Computed values

Q: What does DD-PBE0 give for an O vacancy holding one H in amorphous InGaZnO4 of low density (5.53 g/cm³) (mean over sites, Fermi level at the conduction band minimum, against ½O2 and ½H2) (remark: a learned potential made the glass; not checked against measurements)?
A: The energy required to form the defect in charge state +1 is 3.55 eV.

Q: What does r²SCAN + Boltzmann transport with electron-phonon scattering give for CsCl-type ruthenium aluminide (remark: this method missed its lab check)?
A: The phonon contribution to the electrical resistivity at 295 K is 6.68 μΩ cm and the electron mean free path λ at 295 K, from the ρλ product and the phonon-limited resistivity is 8.33 nm.

Q: What does r²SCAN give for a Zn atom (bonded to 4 O; to 5 O without the defect; 2.42 Å from the defect) at an O vacancy holding two H (charge 0; as two H on metals; the missing O was bonded to 1 In, 2 Ga and 1 Zn; nearest metals Ga at 1.8 Å, Ga at 2.1 Å, In at 2.1 Å, Zn at 2.6 Å and Zn at 3.6 Å) in amorphous mixed oxide of indium, gallium and zinc in the atomic proportions 1:2:1 (remark: not checked against measurements; a learned potential made the glass; with the core hole its sign may differ)?
A: The Zn 1s binding energy shift in the initial-state approximation, relative to the Zn mean in the pristine film is 0.24 eV and the initial-state Zn 1s core-level shift (CLS) from the same atom's binding energy in the pristine structure is 0.38 eV.

Task: estimate the HSE result for Ga-site Mo (Mo_Ga) in hexagonal gallium nitride (spin magnetic moments of 1 and 2 μB in charge states +2 and +1, respectively).
Answer: ΔQ (+2/+1) 1.14 amu^½ Å and largest atomic displacement between the +2 and +1 charge states 0.08 Å

Task: estimate the r²SCAN result for a Ta-on-Al antisite (Ta_Al) in tetragonal tantalum trialuminide (Al3Ta) [I4/mmm] (Wyckoff site of multiplicity 2 (4/mmm) in the D022-ordered structure).
Answer: point-defect relaxation volume from a 108-site supercell calculation 5.6 Å^3 and Bader charge on the Ta antisite -0.09 e

Task: estimate the ωB97M-V/SMD//B3LYP-D4 with no outer waters result for the aqueous conversion of [In(C10H12N2O8)(H2O)2]⁻ (dodecahedral, singlet, ligand bound by 2 amine N and 4 carboxyl O) to [In(C10H12N2O8)(H2O)]⁻ (pentagonal bipyramidal, singlet, ligand bound by 2 amine N and 4 carboxyl O) (balanced by liquid water; ligand, in any protonation state: ethylenediaminetetraacetate) (remark: not checked against measurements).
Answer: standard free energy change ΔG° at 25 °C -16.2 kJ mol⁻¹

Task: estimate the r²SCAN molecular dynamics result for the recoil ejection of AlF from the surface of fluorinated α-Al2O3(0001), with 15.3 bridging F per nm² (kick along the outward normal to the group AlF as a whole with ligands that it shared with its neighbours, which has 3 Al-O, 2 Al-F and 1 F-Al bonds to the surface and whose Al lies 0.84 Å below the highest atom, 1.37 nm² cell at 0 K, one trajectory after a recoil of 7.416 eV) (remark: may be off, as the trajectory didn't conserve energy well).
Answer: change in AlF height from 0 to 9.66 fs 0.510 Å, change in AlF height from 0 to 23.48 fs 1.07 Å, change in AlF height from 0 to 39.44 fs 1.56 Å, change in AlF height from 0 to 59.3 fs 2.07 Å, change in AlF height from 0 to 77.01 fs 2.52 Å and change in AlF height from 0 to 106.74 fs 3.01 Å

Task: estimate the HISS result for Si-site Mg neighboring Si-site Sn (Mg_Si–Sn_Si) in α-quartz silica [P3221] (spin magnetic moments of 1 and 0 μB in charge states +1 and 0, respectively) (remark: it has rearranged away from the named sites; the same atoms are lower as another defect; such values missed their lab check).
Answer: photoluminescence linewidth at 0 K for recombination of a conduction-band electron with the defect in charge state +1 0.65 eV

Q: What does ωB97M-V without VV10//ωB97X-D3(BJ) give for gaseous SiMe2(tBu) (name: (tert-butyl)dimethylsilicon) (remark: not checked against measurements)?
A: The mean static electronic polarisability is 16.2 Å^3.

Task: estimate the transition-state theory on rev-vdW-DF2//r²SCAN+rVV10 result for the reaction [C5H7O2]* + Hf(NEtMe)4 → NEtMe* + [C5H7O2]Hf(NEtMe)3 (Hf(NEtMe)4 = tetrakis(ethylmethylamido)hafnium) at a full inhibitor layer of acetylacetone (enol) (bound by Hacac + NH2* → C5H7O2* + NH3; 3.4 per nm²) on amorphous Si3N4 with 4.3 NH2 and 4.3 NH per 100 Å² of surface (1.16 nm² surface unit cell, gas-phase pressure of 10 Pa) (remark: not checked against measurements; from a constrained structure, not a true saddle; its edge-sharing tetrahedra may be unusually reactive; one patch of a glass that a learned potential made; other bonds change too; the slab has a lower form; with estimated vibrations).
Answer: Ea(from adsorbed state, 250 °C) in the Arrhenius rate law 5.96 eV, log10 of the first-order rate constant for reaction of the adsorbed species, in s⁻¹, at 250 °C -44.4 and log10 γ (γ = reaction probability per collision) at 250 °C -59.7

Task: estimate the rev-vdW-DF2 result for Mo(110): MoO(acac)* -> MoO* + acac* (acac: acetylacetonate) (remark: the barrier may be far too high, as the path may not begin at the reactant's lowest pose).
Answer: length of the breaking Mo-O bond in the transition state 2.86 Å, modulus of the imaginary harmonic frequency of the transition structure on a rigid slab 61 cm-1, net Bader charge on the adsorbate in the activated complex -2.41 e and ZPE correction to the forward barrier -0.02 eV

Q: What does PBEsol + Landauer transport give for hydrogen at the asymmetric Σ75 (3 -4 0)/(2 -11 10) grain boundary with 52.2° misorientation in body-centered cubic tungsten (lowest-energy decoration found, 2.66 solute atoms per nm²) (remark: the same calculation in r2SCAN missed its lab check on pure metals' clean boundaries)?
A: The solute contribution to the specific grain boundary resistance is 0.015 fΩ m², the RA product is 1.49 fΩ m², the mean electron reflection probability for incidence from the (3 -4 0) grain is 56.8 %, the mean electron reflection probability for incidence from the (2 -11 10) grain is 57.4 % and the Landauer–Büttiker conductance per unit area is 0.3829 ×10¹⁵ S/m².

Task: estimate the DD-PBE0 on r²SCAN+rVV10 geometries result for the anatase polymorph of TiO2 (I41/amd phase, (001) film, biaxial strain of +1%) (remark: not checked against measurements).
Answer: computed E_gap 3.39 eV

Task: estimate the RPBE ΔSCF on r²SCAN+rVV10 geometries result for a C atom (bonded to H, 2 C and Co; one of 2 alike) of intact adsorbed CoCp(CO)2 on clean NiSi(010) surface (indexed in Pnma with b as the shortest axis) (surface coverage 0.89 nm⁻²) (remark: not checked against measurements; the thin slab distorts; the surface is metastable, as it has a lower form; partly dissociated, with a bond stretched by over 18%; a bond of the surface opens).
Answer: core-level C 1s binding-energy shift (relative to C bonded to H, 2 C and Co in gaseous CoCp(CO)2, after adding the adsorbate-free surface's work function) -2.20 eV

Q: What does transition-state theory on optB88-vdW//r²SCAN+rVV10 give for the reaction O-H* + HfCp2Cl2 → O-Hf(C5H5)Cl2* + CpH (HfCp2Cl2 = dichlorobis(cyclopentadienyl)hafnium) on hydroxylated monoclinic ZrO2(-111), with 4.5 bridging OH per nm² (1.33 nm² cell, gas at 10 Pa) (remark: r2SCAN+rVV10 missed its lab check on sticking probabilities; a higher saddle may lie on the way; a lower path may exist; other bonds change too; with estimated vibrations)?
A: The log10 kr (reverse reaction, kr in s⁻¹) at 250 °C is 8.6 and the log10 γ (γ = reaction probability per collision) at 250 °C is -2.0.

Q: What does rev-vdW-DF2//r²SCAN+rVV10 give for the reaction MoO2Cl2 → MoO2Cl* + Cl* at a full inhibitor layer of butylphosphonic acid (bound by BuPO3H2 + OH* → PC4H10O3* + H2O; 3.3 per nm²) on amorphous HfO2 with 6.7 OH/nm² (surface cell area 1.19 nm²) (remark: not checked against measurements; one patch of a glass that a learned potential made)?
A: The energy of the adsorbed products relative to the separated reactants is -0.52 eV.

Task: estimate the PBE0-D3(BJ)//ωB97X-D3(BJ) result for the gas-phase ion-pair formation e⁻ + MoCpCl(CO)2 → MoCpCl(CO)⁻ + CO⁺ + e⁻ (remark: not checked against measurements; a ground state's spin is unsure).
Answer: thermochemical threshold Eth(0 K) 14.12 eV

Q: What does rev-vdW-DF2 give for the reaction CHCHCH* → C2H2* + CH* on Cu(111) (remark: not checked against measurements)?
A: The reaction energy relative to isolated adsorbed species, without coadsorbate interactions is 0.97 eV.

Task: estimate the B3LYP-D4/C-PCM result for the second intermediate in the aqueous cleavage of the Si-Si bond of SiH2(OH)-SiH2PH2 (a cluster model of phosphorus-doped silicon) by F⁻ (3 further explicit waters, etchant at 1 mol/L, associative path; at this point: with the bond broken and a new group on the center).
Answer: Si–Si distance to the leaving group 4.095 Å, Si–F bond distance (new bond) 1.638 Å and ∠(new ligand–central atom–leaving group) 98 °

Task: estimate the HSE06 on r²SCAN geometries result for an O atom (bonded to 2 In and 2 Zn; 2.63 Å from the defect) at an O vacancy holding one H (charge -1; as H on metal; the missing O was bonded to 3 In and 1 Zn; nearest metals In at 2.0 Å, In at 2.1 Å, Zn at 2.3 Å, In at 2.5 Å and Zn at 3.3 Å) in amorphous mixed oxide of indium, gallium and zinc in the atomic proportions 2:1:1 (remark: such values missed their lab check; a learned potential made the glass; it may ionize in a larger cell; metals trap two of the electrons, and in HSE06 such forms are almost never as stable as charge +1; includes a lasting rearrangement of the glass).
Answer: ¹⁷O quadrupole coupling constant (C_Q) -1.64 MHz

Task: estimate the RPBE on rescaled PBEsol geometries result for a free-standing 0.99 nm thick (0001) film of Co [P63/mmc] (5 atomic layers) (remark: a lower magnetic state may have been missed).
Answer: density of states at the Fermi level 1.18 states/(eV atom)

Q: What does r²SCAN+rVV10 give for one In atom on free-standing monolayer 1H-MoSe2 with O in place of one Se of the upper face (at the transition state for passing through)?
A: The out-of-plane position relative to the sheet centre plane is -1.14 Å, the net atomic charge of In from Bader analysis is 0.78 e, the In magnetic moment (Hirshfeld) is 0.06 μB, the total spin magnetic moment is 1 μB, the shortest indium–selenium distance is 2.39 Å and the shortest indium–molybdenum distance is 2.62 Å.

Task: estimate the scalar-relativistic Hartree-Fock result for an isolated pair of neutral F and Os atoms (lowest electronic state found, head-on collision, by centre-of-mass energy) (remark: not checked against measurements; lacks spin-orbit coupling, which matters here).
Answer: r_min at 1 eV 1.519 Å, r_min at 3 eV 1.453 Å, r_min at 10 eV 1.320 Å, r_min at 30 eV 1.138 Å and r_min at 100 eV 0.902 Å

Task: estimate the detailed balance with unit sticking on RPBE//rev-vdW-DF2 result for HF adsorbed on Al-terminated Al3Ti(110) (remark: the same calculation in rev-vdW-DF2 missed its lab check on binding energies).
Answer: log10 of the desorption rate constant in s⁻¹ at 200 °C 12.1, log10 of the desorption rate constant in s⁻¹ at 300 °C 12.3 and log10 of the desorption rate constant in s⁻¹ at 400 °C 12.3

Q: What does PBEsol + Boltzmann transport with a constant mean free path give for anti-CdI2-type dititanium oxide [P-3m1] (crystal structure from r2SCAN) (remark: the same calculation in r2SCAN missed its lab check; a component's sign depends on the scattering that is assumed)?
A: The ordinary RH (B ∥ a, B → 0, 295 K) is -4.06 ×10⁻¹⁰ m³/C, the ordinary part of the weak-field Hall coefficient at 295 K for H//c (RH < 0 if electron-like) is -0.009 ×10⁻¹⁰ m³/C and the ordinary Hall coefficient R0 in the weak-field limit at 295 K, averaged over directions (negative for electron-like carriers) is -2.71 ×10⁻¹⁰ m³/C.

Q: What does r²SCAN give for an Ag substitutional neighboring the H interstitial (Ag_Si–H_i) in diamond cubic silicon (spin magnetic moments of 2 and 1 μB in charge states 0 and -1, respectively) (remark: the spin is unsure; such values missed their lab check)?
A: The relaxation energy in charge state 0, from the equilibrium geometry of charge state -1 is 0.12 eV, the Huang–Rhys factor on the q = 0 potential energy surface, starting from the q = -1 structure is 7.8, the ħΩ (charge 0, 0/-1 configuration coordinate) is 15 meV, the relaxation energy in charge state -1, from the equilibrium geometry of charge state 0 is 0.09 eV, the Huang–Rhys factor on the q = -1 potential energy surface, starting from the q = 0 structure is 6.1 and the ħΩ (charge -1, 0/-1 configuration coordinate) is 14 meV.

Task: estimate the r²SCAN+rVV10 result for the reaction Si-O + HF → Si-F + H-O of one molecule with one Si-O bond in H-free amorphous silicon oxycarbide with 9 at.% C (Si42C10O64 model) (at one 1.68 Å bond picked for a low product, with the attacked Si bonded to 3 O and 1 C, and the leaving O to 2 Si at an angle of 125° to the bond, at the transition state) (remark: the glass is a bond-switching model).
Answer: partial charge of the attacked silicon from Bader analysis 3.12 e, Bader effective charge of the departing O atom -1.57 e, Bader charge of the fluorine from the molecule -0.79 e and transferred-H Bader charge 0.72 e

Task: estimate the r²SCAN+rVV10 result for the reaction [CH3O]* + Ru(EtCp)2 → EtCp* + [CH3O]Ru(EtCp)* (Ru(EtCp)2 = bis(ethylcyclopentadienyl)ruthenium) at a full inhibitor layer of trimethoxy(phenyl)silane (bound by SiPh(OMe)3 → SiC8H11O2* + CH3O*; 1.1 per nm²), less one molecule per cell, on clean TiN(100) (surface cell area 1.78 nm²) (remark: not checked against measurements).
Answer: energy of the adsorbed products relative to the separated reactants 0.48 eV

Task: estimate the B2GP-PLYP-D3(BJ)//ωB97X-D3(BJ) result for dissociative ionization of gas-phase GeH2(C2H4) by electron impact to give GeH(C2H4)⁺ + H + 2e⁻ (remark: not checked against measurements).
Answer: thermochemical threshold Eth(0 K) 9.67 eV

Q: What does rev-vdW-DF2 give for SiI3OH adsorbed on Si-terminated tetragonal WSi2(112)?
A: The shortest I–Si bond length between adsorbate and surface is 3.00 Å, the d_O–H of the adsorbed species is 0.99 Å, the d_O–Si of the adsorbed species is 1.63 Å and the maximum Si–I bond distance in the adsorbate is 2.52 Å.

Task: estimate the harmonic transition-state theory on optB88-vdW//rev-vdW-DF2 result for the dissociation of adsorbed MoNCl2 into adsorbed MoCl2 and N on Mo/N-terminated β-Mo2N(001) (remark: the same calculation in rev-vdW-DF2 missed its lab check on barriers; the saddle has no imaginary mode on a rigid slab; an earlier saddle may be higher).
Answer: 200 °C forward rate constant, log10(k/s⁻¹) 0.6, 300 °C forward rate constant, log10(k/s⁻¹) 2.8, 400 °C forward rate constant, log10(k/s⁻¹) 4.4 and log10 of the backward rate constant in site⁻¹ s⁻¹ at 300 °C and unit coverages 1.6

Q: What does PBE0-D3(BJ)//ωB97X-D3(BJ) give for the gas-phase reaction MoOF4 + cyclo[NHSiH2NHSiH2] → Mo(cyclo[NSiH2NHSiH2])(OH)F4 (second reactant: a molecular model of a silazane ring of two Si; surface modeled: silicon nitride) (remark: not checked against measurements; a structure keeps a stray imaginary mode)?
A: The activation enthalpy at 298 K relative to the separated reactants on the singlet surface is 125.2 kJ mol⁻¹.